Calculated properties

titanium silicide TiSi2 (Fddd), randomly placed Cr atoms on Ti sites, 11.9 per 100 lattice sites, or 36% of the Ti sites, begun with parallel moments, atoms at rest, averaged over directions
functional: LDA + Kubo-Greenwood on PBEsol geometries
residual resistivity of one spin channel alone (spin parallel to the starting moments): 300 μΩ cm
residual resistivity of one spin channel alone (spin antiparallel to the starting moments): 300 μΩ cm